Calculated properties

amorphous silicon oxycarbide with 9% C and no H (modelled as Si42C10O64), reaction Si-C + H2 → Si-H + H-C of one molecule with one Si-C bond, at one 1.98 Å bond picked for a low transition state and for a low product, with the attacked Si bonded to 3 O and 1 C, and the leaving C to 4 Si at angles of 108°, 108° and 120° to the bond, with the molecule beside it, before it reacts by r²SCAN+rVV10 (remark: the glass is a bond-switching model) -> interatomic distance from the attacked Si center to the leaving-group C 1.98 Å, Si(attacked)–H(attacking, from the molecule) distance 5.73 Å, attacking hydrogen–transferred hydrogen separation 0.75 Å, distance d(C–H) between the leaving and transferred atoms 5.29 Å
hydrogenated amorphous silicon carbonitride (SiCN:H) with 39% H (modelled as Si36N22C28H54), reaction Si-C + CH3OH → Si-OCH3 + H-C of one molecule with one Si-C bond, at one 1.92 Å bond picked for a low transition state, with the attacked Si bonded to 2 N and 2 C, and the leaving C to 1 H and 3 Si at angles of 93°, 102° and 146° to the bond, with the molecule beside it, before it reacts by r²SCAN+rVV10 (remark: the glass is a bond-switching model) -> interatomic distance from the attacked Si center to the leaving-group C 1.92 Å, distance between the attacked Si and the O of the molecule 3.59 Å, d(O_molecule–H_transferred) 0.97 Å, distance d(C–H) between the leaving and transferred atoms 3.93 Å